DFT results

r2SCAN run on cubic Cd3 Nb1 (Pm3̄m) finished: bulk elastic modulus = 106 GPa
PET-OMat-S (machine-learned potential) run on Mg2YSnN (P4/mmm) finished: bulk elastic modulus = 81 GPa
PET-OMat-S (machine-learned potential) run on orthorhombic Fe2 Mn1 Pb3 (Cmmm) finished: bulk elastic modulus = 48 GPa
SevenNet-l3i5 (machine-learned potential) run on orthorhombic O1 Se1 Y1 (Cmce) finished: bulk elastic modulus = 82 GPa
PBEsol run on trigonal C4 Ge1 Hf2 Ti1 (P3m1) finished: bulk elastic modulus = 159 GPa
PBEsol run on trigonal Ba1 Ca2 Sb2 (P3̄m1) finished: bulk elastic modulus = 32 GPa
LDA run on cubic Au1 Ba1 Sb1 Sr1 (F4̄3m) finished: bulk elastic modulus = 45 GPa
PBEsol run on WZrSi2 (P21/m) finished: bulk elastic modulus = 187 GPa
PBEsol run on WVGeSi3 (Amm2) finished: bulk elastic modulus = 199 GPa
PET-OMat-S (machine-learned potential) run on SrBaAsCl (R3m) finished: bulk elastic modulus = 26 GPa
PBEsol run on orthorhombic Al1 Cu1 Mo3 Nb3 (Pmm2) finished: bulk elastic modulus = 208 GPa
PET-MAD-S 1.6 (machine-learned potential) run on rhombohedral Al3 N8 Sc4 Y1 (R3m) finished: bulk elastic modulus = 210 GPa
PET-OMat-S (machine-learned potential) run on orthorhombic Ba1 Mg2 S3 Se1 Sr1 (Pmm2) finished: bulk elastic modulus = 47 GPa
PBEsol run on rhombohedral Cd6 S5 Se1 (R3m) finished: bulk elastic modulus = 60 GPa
PET-OMAD-S (machine-learned potential) run on CSi3 (P-3m1) finished: bulk elastic modulus = 115 GPa
PET-OMat-S (machine-learned potential) run on triclinic Ca1 Sb4 Sr1 (P1̄) finished: bulk elastic modulus = 30 GPa
PET-OMat-S (machine-learned potential) run on orthorhombic Al1 Au1 Ca1 Zn1 (Cmc2₁) finished: bulk elastic modulus = 64 GPa
PET-OMat-S (machine-learned potential) run on orthorhombic Mo1 Si4 Ta1 Ti2 (Pmm2) finished: bulk elastic modulus = 154 GPa
SevenNet-l3i5+D3(BJ) (machine-learned potential) run on rhombohedral In1 O6 Y1 Zn3 (R3m) finished: bulk elastic modulus = 121 GPa
HISS run on tetragonal Na1 Rb5 S2 Te1 (P4/mmm) finished: bulk elastic modulus = 13 GPa
HISS run on tetragonal Al6 Ca1 Pd1 (P4/mmm) finished: bulk elastic modulus = 82 GPa
r2SCAN run on Sc3Te2S2 (C2/m) finished: bulk elastic modulus = 60 GPa
MACE-MPA-0 (machine-learned potential) run on rhombohedral Ba2 Cu1 Pd1 (R3m) finished: bulk elastic modulus = 12 GPa
PET-OMat-S (machine-learned potential) run on orthorhombic B8 Ca1 Nb2 Zr1 (Immm) finished: bulk elastic modulus = 219 GPa